First-principles data

| Crystal | Case | Method | Remark | IR band intensity per simulation cell (electric field along the surface normal) [km/mol] |
|---|---|---|---|---|
| clean p(2×2)-reconstructed Si(100) surface with asymmetric dimers | band of the rock of CH3 bonded to N (mixed with the rock of CH3 bonded to C; rock of CH2 bonded to C and N; the higher in wavenumber of 2 such; 3 modes per cell) at the reacting site after the step Hf(NEtMe)4 → Hf(NEtMe)3* + NEtMe*, cell area 1.2 nm² | PBEsol | not checked against measurements; the product may have lower forms | 19 |